Calculated properties

formula; system; theory; remark; change in the ideal tensile strength from the perfect crystal's (that being pulled the same way in its smallest cell) [%]
Σ3 (111)[1-10] symmetric tilt grain boundary in CsCl-type IrAl; pulled along its normal at 0 K with the lateral lattice held, 32-site bicrystal 4.2 Å across at its narrowest with boundaries 14 Å apart; GGA-PBEsol; not checked against measurements; -16.5